Q: What does DFT-LDA give for a neutral missing germanium atom in Si2CGe (P3m1) (36-atom cell, from the pure elements) (remark: doubtful: it includes the strain energy of another functional's geometry)?
A: The formation energy is -1.40 eV.

Task: estimate the GGA-PBEsol result for MgGeN2 (magnesium germanium nitride) (R-3m).
Answer: volume 9.5 Å³ per atom

Task: estimate the GGA-PBEsol result for the (110) facet of In2NP (Pmc2_1) (6.6 Å film).
Answer: mean distance to the nearest neighbour 2.183 Å, distance between the film's outermost nuclei 5.544 Å and shortest distance between two atoms 2.043 Å

Q: What does BLYP give for the (11-20) facet of Na3ClI2 (P-3m1) (4.4 Å film)?
A: The electron affinity is 1.65 eV.

Q: What does HSE06@PBE give for Hf2ZrS6 (R-3)?
A: The calculated smallest direct gap is 2.443 eV.

Task: estimate the r²SCAN result for a sheet of In10AlGaTe12 (remark: doubtful).
Answer: ionization energy 5.58 eV

Q: What does GGA-PBE give for a neutral arsenic self-interstitial in CuPt-ordered Ga0.5Al0.5As (28-atom cell) (remark: doubtful: the moment doesn't fit the electron count, so bands are partly filled on this k-mesh)?
A: The calculated widest gap near the Fermi level is 0.303 eV and the calculated gap between filled and empty levels is 0.000 eV.

Task: estimate the GGA-PBEsol result for the (100) facet of CoNi6 (C2/m) (14.9 Å film).
Answer: surface energy 2.62 J/m²

Task: estimate the GGA-PBEsol result for arsenic at a substitutional site in rhombohedral antimony (R-3m) (3.12% As) (remark: doubtful: the k-mesh, or the interpolation on it, may be too coarse).
Answer: density of states within about 0.4 eV of the Fermi level 0.205 states/eV per atom

Task: estimate the PBE+D3(BJ) result for In2GaAl3P6 (Cm) (remark: doubtful: it includes the strain energy of another functional's geometry).
Answer: formation energy -0.41 eV per atom

Task: estimate the PBEsol+SOC result for PtAg (P-6m2).
Answer: density of states within about 0.2 eV of the Fermi level 0.484 states/eV per atom and mean Fermi velocity 6.656 10⁵ m/s

Task: estimate the DFT-LDA result for a germanium-on-gallium substitution in ordered Ga0.25Al0.75N (P3m1) (1 in 4) (remark: doubtful: it includes the strain energy of another functional's geometry).
Answer: substitution energy 2.59 eV

Q: What does PBE+D3(BJ) give for the (010) facet of CsGeBr2Cl (Cm) (8.0 Å film)?
A: The electron affinity is 3.23 eV.

Q: What does GGA-PBEsol give for the (11-20) facet of In3As2Sb (P3m1) (8.8 Å film)?
A: The ionization energy is 4.79 eV.

Q: What does GGA-PBEsol give for a neutral sulfur-on-cobalt antisite in NiCo2S4 (nickel cobalt sulfide) (I4_1/amd) (28-atom cell, from the pure elements)?
A: The formation energy is 2.44 eV.

Q: What does r²SCAN+rVV10+SOC give for a (10-10) film of AuSn (about 12 Å thick)?
A: The work function is 4.48 eV.